Computed values

trizinc dinitride (space group Fmmm), -3.6% uniaxial deformation along [001] | LDA | density of states within about 0.2 eV of the Fermi level: 0.062 states/eV per atom
Nb$_{8}$AlCo$_{3}$Mo$_{4}$ (space group Pm$\bar{3}$m) | r2SCAN | volume: 16.0 Å³ per atom
BiSeCl (space group P21/m) | DD-RSH-CAM | calculated smallest direct gap: 2.549 eV
Zr$_{4}$TiC$_{4}$ (space group I4/m) | RPA@r2SCAN | energy of formation: -0.89 eV per atom